Na4SeSO8 (F222) (-2.4% uniaxial strain along [100]) was studied in r2SCAN+D3(BJ), where its energy relative to the unstrained cell equals 1.727 meV/atom and its uniaxial stress, positive in tension equals -1.825 GPa.

trigonal ordered GaAs<sub>0.875</sub>P<sub>0.125</sub> (P3m1, trigonal) (under biaxial strain of -0.8% in the (0001) plane) was studied in DFT-PBEsol, where its energy relative to the unstrained cell equals 1.545 meV/atom and its mean in-plane stress, positive in tension equals -1.403 GPa.

Within DFT-PBE, cubic ordered TlMg<sub>0.5</sub>Zn<sub>0.5</sub>H<sub>3</sub> (Fm-3m, cubic) (under biaxial strain of +2.4% in the (110) plane) is found to have an energy relative to the unstrained cell of 4.264 meV/atom and a mean in-plane stress, positive in tension of 2.120 GPa.

Within RPBE, trigonal ScCuS<sub>2</sub> (P3m1, trigonal) (uniaxial ε_[0001] = -2.4%, ε<sub>⊥</sub> = 0) is found to have an energy relative to the unstrained cell of 4.924 meV/atom and a uniaxial stress, positive in tension of -3.343 GPa.

Within DFT (LDA), tetragonal ordered AlAs<sub>0.5</sub>P<sub>0.5</sub> (P-4m2, tetragonal) (uniaxial ε_[001] = +3%, ε<sub>⊥</sub> = 0) is found to have an energy relative to the unstrained cell of 7.080 meV/atom and a uniaxial stress, positive in tension of 3.588 GPa.

Within MACE-MPA-0+D3(BJ) (machine-learned potential), orthorhombic Cd<sub>2</sub>HgS<sub>3</sub> (Imm2, orthorhombic) (under biaxial strain of -2.25% in the (001) plane) is found to have an energy relative to the unstrained cell of 2.508 meV/atom and a mean in-plane stress, positive in tension of -0.725 GPa.

hexagonal Ga<sub>3</sub>NO<sub>3</sub> (P6<sub>3</sub>/m, hexagonal) (under biaxial strain of -1.2% in the (10-10) plane) was studied in DFT-PBEsol, where its energy relative to the unstrained cell equals 2.608 meV/atom and its mean in-plane stress, positive in tension equals -2.518 GPa.

monoclinic ordered GeSn<sub>1.5</sub>Si<sub>0.5</sub>N<sub>4</sub> (Pm, monoclinic) (under biaxial strain of +1.5% in the (100) plane) was studied in DFT-r2SCAN, where its energy relative to the unstrained cell equals 5.101 meV/atom and its mean in-plane stress, positive in tension equals 4.062 GPa.

Within DFT-PBEsol, orthorhombic K<sub>2</sub>AuAs (Cmcm, orthorhombic) (under biaxial strain of -1% in the (001) plane) is found to have an energy relative to the unstrained cell of 0.918 meV/atom and a mean in-plane stress, positive in tension of -0.507 GPa.

Within PET-OMAD-S (machine-learned potential), tetragonal Ba<sub>2</sub>TiSnO<sub>6</sub> (P4/mmm, tetragonal) (under biaxial strain of +3% in the (001) plane) is found to have an energy relative to the unstrained cell of 21.46 meV/atom and a mean in-plane stress, positive in tension of 8.115 GPa.

Within DFT-PBE, tetragonal Ca<sub>4</sub>PBiO (I4mm, tetragonal) (under biaxial strain of -0.5% in the (100) plane) is found to have an energy relative to the unstrained cell of 0.401 meV/atom and a mean in-plane stress, positive in tension of -0.526 GPa.

Within MACE-MPA-0 (machine-learned potential), MnFeTe2 (P-3m1) (+0.5% biaxial strain in the (0001) plane) is found to have an energy relative to the unstrained cell of 0.252 meV/atom and a mean in-plane stress, positive in tension of 0.391 GPa.